When Ti interstitial in a-Ru₇₂B₂₈ (relaxed from the largest voids, mean over sites) is calculated with r2SCAN (remark: not checked against measurements; a learned potential made the glass), the solution energy (against bulk Ti) is -1.14 eV.